Al₃AsSb₂ (space group Cm, #8) (fixed Ga₃AsSb₂ cell) was studied in PBEsol, where its mean NN distance equals 2.712 Å and its avg. 1NN shell distance (Al site) equals 2.956 Å.
Ni3In2Se2 (space group R-3m) (+1% uniaxial strain along [1-100], other dimensions held) was studied in PBEsol, where its mean NN distance equals 2.406 Å, its shortest center-to-vertex distance in the Ni coordination polyhedron equals 2.270 Å and its longest Ni bond length in the first coordination shell equals 2.273 Å.
Within r2SCAN, Ag₆Au₂Bi (space group Immm, #71) ([100]–[001] shear strain: +2.25%) is found to have a mean NN distance of 2.845 Å, a shortest center-to-vertex distance in the Au coordination polyhedron of 2.896 Å and a longest Au bond length in the first coordination shell of 3.093 Å.
Within HSE06, Ag₂HgSe₃SiTe (space group Cm, #8) ((010)-plane biaxial strain: +1.5%, cell clamped out of plane) is found to have a mean NN distance of 2.483 Å, a shortest center-to-vertex distance in the Se coordination polyhedron of 2.297 Å and a longest Se bond length in the first coordination shell of 2.785 Å.
Within r2SCAN, Cu6InSn (space group P-6m2) (on the lattice of Ag6InSn) is found to have a mean NN distance of 2.661 Å and an average Cu-site bond length (12 nearest neighbors) of 2.955 Å.
Within r2SCAN+D3(BJ), Hf₄S₉TeZr (space group P3m1, #156) ((0001)-plane biaxial strain: +1%, cell clamped out of plane) is found to have a mean NN distance of 2.570 Å, a shortest center-to-vertex distance in the S coordination polyhedron of 2.510 Å and a longest S bond length in the first coordination shell of 2.572 Å.
Within r2SCAN, HfO₇Sr₃Zr (space group I4mm, #107) (fixed Sr₃HfTiO₇ cell) is found to have a mean NN distance of 2.144 Å and an average Zr-site bond length (6 nearest neighbors) of 2.030 Å.
Within r2SCAN, FeNb₆Sb₂ (space group P6̄2m, #189) (fixed Nb₆FeBi₂ cell) is found to have a mean NN distance of 2.723 Å and an average Sb-site bond length (9 nearest neighbors) of 2.912 Å.
C₂Hf₃N₂Nb (space group R3m, #160) (fixed Ti₃NbC₂N₂ cell) was studied in r2SCAN, where its mean NN distance equals 2.146 Å and its average Hf-site bond length (6 nearest neighbors) equals 2.169 Å.
AlAs₄Ga₅P₂ (space group Pmm2, #25) ([010]–[001] shear strain: +3.6%) was studied in r2SCAN, where its mean NN distance equals 2.399 Å, its shortest center-to-vertex distance in the Ga coordination polyhedron equals 2.368 Å and its longest Ga bond length in the first coordination shell equals 2.466 Å.
GdP₂Y (space group R3̄m, #166) ((0001)-plane biaxial strain: +2.4%, cell clamped out of plane) was studied in PBEsol, where its mean NN distance equals 2.857 Å, its shortest center-to-vertex distance in the P coordination polyhedron equals 2.854 Å and its longest P bond length in the first coordination shell equals 2.865 Å.
Within PBEsol, ZrIrNiSn (space group R3m) (+2.4% uniaxial strain along [11-20], other dimensions held) is found to have a mean NN distance of 2.710 Å and a longest Zr bond length in the first coordination shell of 3.235 Å.
magnesium orthogermanate (Mg₂GeO₄) (space group C2/m, #12) (fixed Mg₂SnO₄ cell) was studied in r2SCAN (remark: doubtful: a control may not isolate what it is meant to, or may not be quite as described), where its mean NN distance equals 1.909 Å and its average Ge-site bond length (6 nearest neighbors) equals 1.968 Å.
ordered Fe₃Sn₀.₅Si₀.₅ (space group P4/mmm, #123) (+3.6% axial strain along [110] at fixed cross-section) was studied in PBEsol, where its mean NN distance equals 2.483 Å, its shortest center-to-vertex distance in the Fe coordination polyhedron equals 2.443 Å and its longest Fe bond length in the first coordination shell equals 3.023 Å.
BaK₂O₄Pt (space group I4̄m2, #119) ((001)-plane biaxial strain: +2%, cell clamped out of plane) was studied in r2SCAN, where its mean NN distance equals 2.260 Å, its shortest center-to-vertex distance in the K coordination polyhedron equals 2.604 Å and its longest K bond length in the first coordination shell equals 2.887 Å.
Ge₂IrMn₂Sc₃Sn (space group Amm2, #38) (+4.5% axial strain along [010] at fixed cross-section) was studied in PBEsol, where its mean NN distance equals 2.653 Å, its shortest center-to-vertex distance in the Ir coordination polyhedron equals 2.593 Å and its longest Ir bond length in the first coordination shell equals 2.821 Å.
Pt₂Se₃TaTe₃ (space group P3m1, #156) (fixed VPt₂Se₃Te₃ cell) was studied in r2SCAN+D3(BJ), where its mean NN distance equals 2.617 Å and its average Ta-site bond length (6 nearest neighbors) equals 2.727 Å.
Br₃FH₂Y₂ (space group P3m1, #156) (fixed Sc₂H₂FBr₃ cell) was studied in HSE06+D3, where its mean NN distance equals 2.357 Å and its average Y-site bond length (3 nearest neighbors) equals 2.019 Å.
AgH₂O₄P (space group Fdd2, #43) (fixed KH₂PO₄ cell) was studied in HSE06, where its mean NN distance equals 1.400 Å and its average Ag-site bond length (8 nearest neighbors) equals 2.874 Å.
Ag₂Ni₂W (space group C2/m, #12) ((001)-plane biaxial strain: -3%, cell clamped out of plane) was studied in r2SCAN, where its mean NN distance equals 2.472 Å, its shortest center-to-vertex distance in the W coordination polyhedron equals 2.429 Å and its longest W bond length in the first coordination shell equals 3.026 Å.
Within r2SCAN, Te2SeSO8 (space group Cm) (+1% uniaxial strain along [010], other dimensions held) is found to have a mean NN distance of 1.718 Å, a shortest center-to-vertex distance in the O coordination polyhedron of 1.519 Å and a longest O bond length in the first coordination shell of 2.063 Å.
Within r2SCAN, AgPd₈ (space group I4/mmm, #139) ((001)-plane biaxial strain: +3.6%, cell clamped out of plane) is found to have a mean NN distance of 2.822 Å, a shortest center-to-vertex distance in the Pd coordination polyhedron of 2.812 Å and a longest Pd bond length in the first coordination shell of 2.900 Å.
GeO₈Si₂Sn (space group Pm, #6) (fixed TiGeSi₂O₈ cell) was studied in r2SCAN, where its mean NN distance equals 1.808 Å and its average Sn-site bond length (6 nearest neighbors) equals 1.994 Å.
Within r2SCAN, Au₃V (space group Pm3̄m, #221) (fixed VRh₃ cell) is found to have a mean NN distance of 2.668 Å and an average Au-site bond length (12 nearest neighbors) of 2.668 Å.